Computed values

[r2SCAN] a-Zr56Ir14Si5P25 (remark: a learned potential made the glass): Kubo-Greenwood resistivity at room temperature = 232 uOhm cm
[r2SCAN] a-Ni56Mo21B23 (remark: a learned potential made the glass): Kubo-Greenwood resistivity at room temperature = 144 uOhm cm
[r2SCAN] a-Ni55Ta20Al10Si15 (remark: a learned potential made the glass): Kubo-Greenwood resistivity at room temperature = 193 uOhm cm
[r2SCAN] melt-quenched amorphous Ni60B40 (remark: a learned potential made the glass): Kubo-Greenwood resistivity at room temperature = 168 uOhm cm
[r2SCAN] amorphous Ni41Cu24Al23P12 (remark: a learned potential made the glass): Kubo-Greenwood resistivity at room temperature = 147 uOhm cm
[r2SCAN] amorphous Ni50Mo32W18 (remark: a learned potential made the glass; some cells are partly ordered): Kubo-Greenwood resistivity at room temperature = 125 uOhm cm
[r2SCAN] a-W76Mo24 (remark: a learned potential made the glass; some cells are partly ordered): Kubo-Greenwood resistivity at room temperature = 126 uOhm cm
[r2SCAN] amorphous Ta75P25 (remark: a learned potential made the glass): Kubo-Greenwood resistivity at room temperature = 190 uOhm cm
[r2SCAN] a-Ni56Mo21Si23 (remark: a learned potential made the glass): Kubo-Greenwood resistivity at room temperature = 160 uOhm cm
[r2SCAN] a-Ca68Ti20Mg12 (remark: a learned potential made the glass; the alloy has partly unmixed): Kubo-Greenwood resistivity at room temperature = 102 uOhm cm
[r2SCAN] amorphous Pd81Si14Cu5 (remark: a learned potential made the glass): Kubo-Greenwood resistivity at room temperature = 82.2 uOhm cm
[r2SCAN] amorphous Zr79Nb21 (remark: a learned potential made the glass; some cells are partly ordered): Kubo-Greenwood resistivity at room temperature = 136 uOhm cm
[r2SCAN] a-Ni50W17Ta8B25 (remark: a learned potential made the glass): Kubo-Greenwood resistivity at room temperature = 169 uOhm cm
[r2SCAN] a-W57Nb12Si31 (remark: a learned potential made the glass): Kubo-Greenwood resistivity at room temperature = 178 uOhm cm